Simulation summary

- pristine cobalt (0001) substrate, Cl atom (bonded to 3 Co of the surface) of the adsorbed product of the step TiCl4 → TiCl3* + Cl*, coverage = 1.19/nm2: r2SCAN+rVV10 (remark: the product may have lower forms) minimum adsorbate–substrate bond length d(Cl–Co) 2.32 Å, longest adsorbate–surface Cl–Co bond 2.36 Å, z − z(top heavy atom of the adsorbate-free surface) 1.9 Å